Calculated properties

Within r²SCAN+rVV10, hexagonal ScB₂(101̄1)/cubic ZnS(110) is found to have a minimum distance across the interface d_min of 1.94 angstrom and an interface dipole barrier of -0.806 eV. the β-Ga₂O₃–β-Al₀.₇₅In₀.₅Ga₀.₇₅O₃ heterointerface, strained to β-Al₀.₇₅In₀.₅Ga₀.₇₅O₃ (001) was studied in a dielectric-dependent hybrid + spin-orbit coupling (remark: this method failed a lab check: barrier for holes), where its valence band offset (first layer relative to the second layer) equals -0.00516 eV. the InₓAl₁₋ₓAs (x = 0.5)–In₀.₅Ga₀.₅As₀.₅Sb₀.₅ heterointerface, strained to InP (001) was studied in HSE06 + spin-orbit coupling, where its conduction band offset (second layer relative to the first layer) equals -0.190 eV, its valence band offset (first layer relative to the second layer) equals -0.831 eV, its calculated energy gap of the first layer equals 1.43 eV and its calculated energy gap of the second layer equals 0.409 eV. tetragonal Li₂TaIr₄Al in P4/mmm was studied in DFT-PBEsol, where its formation energy equals -0.6 eV/atom. the interface between Re(0001) and Zr-terminated Zr₂SnC(0001) was studied in r²SCAN+rVV10, where its work of separation (WoS) equals 4.65 J m⁻², its W_ad (capped at 2γ_metal) equals 4.65 J m⁻², its wetting angle θ equals 63.2 deg and its interface spacing equals 2.48 angstrom. orthorhombic SrHfO₃(010)/tetragonal BaSrTi₂O₆(110) [perovskite (100)] was studied in r²SCAN+rVV10, where its work of interfacial separation equals 3.08 J m⁻², its minimum distance across the interface d_min equals 1.94 angstrom and its interface dipole barrier equals -2.77 eV. Within r²SCAN+rVV10, rhombohedral PdCoO₂(0001)/cubic Yb(111) is found to have a work of interfacial separation of 5.49 J m⁻² and a minimum distance across the interface d_min of 2.12 angstrom. Within r²SCAN+rVV10 with HSE06 band edges, Pm-3m ScF3(110) on P63/mmc WS2(0001) is found to have a valence band offset (film relative to the substrate) of -6.80 eV and a conduction band offset (film relative to the substrate) of 0.493 eV. Within r²SCAN+rVV10, tetragonal LaOF(101)/hexagonal YSF(0001) is found to have a work of interfacial separation of 1.43 J m⁻², a minimum distance across the interface d_min of 2.17 angstrom and an interface dipole barrier of -1.53 eV. Within r²SCAN+rVV10, H-phase Ti₂AlN(0001)/tetragonal ZrSiS(001) is found to have a work of interfacial separation of 3.24 J m⁻², a minimum distance across the interface d_min of 2.41 angstrom and a contact potential difference Φ(film) − Φ(substrate) of 0.0265 eV. La3Ir on amorphous HfO2 was studied in r²SCAN with HSE06 band edges (remark: a learned potential made the glass; doubtful), where its p-type Schottky barrier equals 4.58 eV. Within r²SCAN+rVV10, rhombohedral Y₃N₂ in R3̄m is found to have a rigidity modulus of 50 GPa and a tensile modulus of 128 GPa. Within DFT-r2SCAN, Y4RuAs3 in Pm-3m is found to have a formation energy of -1.1 eV/atom. hexagonal Ru(101̄0)/rhombohedral CdCl₂(0001) was studied in r²SCAN+rVV10 (remark: this method failed a lab check: work of separation), where its work of interfacial separation equals 0.681 J m⁻². orthorhombic NbB(010) deposited on B1 MgO(100) was studied in r²SCAN+rVV10 with HSE06 band edges (remark: this method failed a lab check: a barrier's change between two metals on one substrate), where its n-type Schottky barrier equals 2.11 eV and its p-type Schottky barrier equals 4.59 eV. bcc Cr(100)/cubic BaZrO₃(100) was studied in r²SCAN+rVV10, where its minimum distance across the interface d_min equals 2.04 angstrom and its interface dipole barrier equals 1.61 eV. Within DFT-r2SCAN, the V₅Si₃/Si(110) interface is found to have a γ_int of 1.62 J m⁻². Within r²SCAN+rVV10, face-centered cubic Ag(110)/monoclinic Ga₂O₃(100) (remark: this method failed a lab check: work of separation) is found to have a work of interfacial separation of 0.799 J m⁻². hexagonal MnAs(101̄0)/cubic CaS(100) was studied in r²SCAN+rVV10 (remark: this method failed a lab check: work of separation), where its work of interfacial separation equals 0.390 J m⁻². monoclinic MgMoO₄(010)/tetragonal CuInS₂(101) was studied in r²SCAN+rVV10, where its work of interfacial separation equals 0.372 J m⁻², its minimum distance across the interface d_min equals 2.23 angstrom and its interface dipole barrier equals -0.560 eV. fcc Cu(111)/β-BiF₃(010) was studied in r²SCAN+rVV10, where its minimum distance across the interface d_min equals 2.10 angstrom and its interface dipole barrier equals -0.339 eV. face-centered cubic Pt(110) deposited on chalcopyrite MgGeP₂(110) was studied in r²SCAN+rVV10 with HSE06 band edges (remark: this method failed a lab check: a barrier's change between two metals on one substrate), where its n-type Schottky barrier equals 0.917 eV and its p-type Schottky barrier equals 1.17 eV. Within r²SCAN+rVV10 with HSE06 band edges, a cubic BaF₂(111)/tetragonal Bi₂O₂Se(103) junction is found to have a valence band offset (film relative to the substrate) of -4.14 eV and a conduction band offset (film relative to the substrate) of 3.74 eV. Within r²SCAN+rVV10, R-3m PdCoO2(01-12) on Pm-3m BaSnO3(100) is found to have a minimum distance across the interface d_min of 1.98 angstrom and an interface dipole barrier of 0.650 eV. Within DFT-r2SCAN, Mn5Co4B2 in I41/amd is found to have an average volume per atom of 10 Å³/atom. Fm-3m ThO2(110) on Ia-3 Pr2O3(110) was studied in r²SCAN+rVV10 with HSE06 band edges (remark: 4f levels left out), where its valence band offset (film relative to the substrate) equals 0.0301 eV and its conduction band offset (film relative to the substrate) equals 1.02 eV. Within r²SCAN with HSE06 band edges, the ScSi/Si(111) interface is found to have an n-type Schottky barrier of 0.400 eV and a p-type Schottky barrier of 0.719 eV. the amorphous HfO₂–IrW interface was studied in DFT-r2SCAN (remark: a learned potential made the glass; this method failed a lab check: effective work function on HfO₂), where its eWF equals 4.25 eV. Within r²SCAN+rVV10, P42/mnm MgF2(110) on Pnma GaO2H(100), fit 2 is found to have a work of interfacial separation of 0.672 J m⁻², a minimum distance across the interface d_min of 1.56 angstrom and an interface dipole barrier of 1.84 eV. Within r²SCAN+rVV10, hexagonal AlB₂(101̄2)/trirutile MgSb₂O₆(001) (remark: this method failed a lab check: work of separation) is found to have a work of interfacial separation of 4.34 J m⁻². Ti7C3 in R-3m was studied in DFT-r2SCAN, where its formation energy equals -0.6 eV/atom. Within r²SCAN+rVV10, the interface between Fe(110) and Mg₂SiO₄(100) is found to have an interface spacing of 2.13 angstrom.